Calculated properties

Calculations on Ge_As in gallium arsenide (GaAs) in Cmc21 (biaxial ε_∥ = +1% on (10-10), doping level 1/16) with DFT (PBEsol) yield a unit-cell edge length a of 4.028 angstrom, a cell parameter along the b axis of 6.844 angstrom, a c-axis lattice parameter of 6.640 angstrom, an average of the 4 shortest interatomic distances from the doping site of 2.422 angstrom and a change in cell volume per atom of -0.363 %. Calculations on neutral V_Hf (site 3 of 3) in hafnium titanium sulfide (Hf3TiS8) in P2/m (supercell of 24 atoms) with r2SCAN+D3(BJ) yield a mean radial displacement of the defect's first coordination shell (positive outward) of -0.018 angstrom and a max. displacement of host atoms of 0.028 angstrom. With HSE06@PBE, we obtain for the (110) surface of chalcopyrite AgGaSe2 in I-42d (4.3 Å film) a valence band maximum below the vacuum level of 6.70 eV. With DFT (PBEsol), we obtain for a (100) surface slab of Ti2BC (film thickness ~9 Å, plane indexed on the ordered lattice, Hf replacing the outermost Ti atoms) a mean NN distance of 2.016 angstrom, a thickness between the outermost atoms of 7.676 angstrom and a minimum distance d_min from a substitution site to any atom in the rest of the slab of 2.164 angstrom.